Calculated properties

formula  space group  theory  result
GeRu$_{4}$SnZn$_{2}$  P4/mmm, #123  SevenNet-l3i5 (machine-learned potential)  Voigt–Reuss–Hill shear modulus 39.23 GPa; VRH-averaged elastic modulus E 110.2 GPa; elastic stiffness constant C$_{11}$ 249.2 GPa; elastic stiffness constant C$_{12}$ 151.7 GPa; elastic stiffness constant C$_{13}$ 171.4 GPa; elastic stiffness constant C$_{33}$ 239.1 GPa
Ge3Ga3Sb3Se2S  P31m  HSE06+D3(BJ)  Voigt–Reuss–Hill shear modulus 23.70 GPa; VRH-averaged elastic modulus E 58.41 GPa; largest normal-mode wavenumber at the simulation cell's Brillouin-zone center 310.6 cm^-1; alloy formation enthalpy from the P3m1 parent compounds GeGaSbSe and GeGaSbS -1.390 meV atom⁻¹; ν$_{VRH}$ 0.232
As$_{2}$B$_{3}$InSb$_{2}$  R3m, #160  PET-MAD-S 1.6 (machine-learned potential)  Voigt–Reuss–Hill shear modulus 52.74 GPa; VRH-averaged elastic modulus E 131.8 GPa; elastic stiffness constant C$_{11}$ 159.4 GPa; elastic stiffness constant C$_{12}$ 41.00 GPa; elastic stiffness constant C$_{13}$ 45.60 GPa; elastic stiffness constant C$_{33}$ 214.4 GPa
Zr2VWCo2Si4  C222  SevenNet-0 (machine-learned potential)  Voigt–Reuss–Hill shear modulus 28.96 GPa; VRH-averaged elastic modulus E 82.46 GPa; largest normal-mode wavenumber at the simulation cell's Brillouin-zone center 490.0 cm^-1; alloy formation enthalpy from the I$\bar{4}$m2 parent compounds ZrWCoSi$_{2}$ and ZrVCoSi$_{2}$ 0.129 meV atom⁻¹; ν$_{VRH}$ 0.424; longitudinal acoustic velocity (polycrystalline average) 5.502 km s⁻¹